DFT results

Formula; Case; Functional; Remark; Work function [eV]
NbSe2; 2D sheet, both in-plane lattice constants changed by -0.75%; LDA; -; 5.74
C; 2D sheet; GGA-PBE; -; 4.21
TaSe2; 2D sheet; LDA; -; 4.94
NbWS2Se2; sheet, +4.5% biaxial strain in its plane; GGA-PBEsol; doubtful; 5.88
MoVS4; 2D sheet; vdW-DF; -; 6.12
MoReS4; sheet, +6% biaxial strain in its plane; GGA-PBEsol; -; 4.41
HfTe3; 2D sheet; WC; doubtful: the k-mesh, or the interpolation on it, may be too coarse; 5.19
TiSnSe4; 2D sheet; LDA; -; 5.93
VTe2; 2D sheet; GGA-PBE; doubtful; 4.77
HfMoTe4; sheet; r²SCAN; -; 5.37
VZrSe4; 2D sheet; GGA-PBEsol; -; 5.47
TiSeTe; 2D sheet, uniaxially strained by +2% along a shortest lattice vector, transverse dimensions unchanged; LDA; doubtful; 5.20
AuF2; sheet; GGA-PBEsol; -; 6.24
HfSnSe4; 2D sheet; r²SCAN; -; 6.02
SnMoS4; sheet; LDA; -; 6.16
HfZrSe2Te2; sheet, +2% uniaxial strain along a shortest lattice vector; WC; -; 5.08